Calculated properties

When Sr2Ca2SbBiO [I4mm] is calculated with HSE, the calculated smallest direct gap is 1.533 eV.